Simulation summary

## rhombohedral RbGeBr3 (R3m)
DFT (r2SCAN) results
formation energy: -1.18 eV atom⁻¹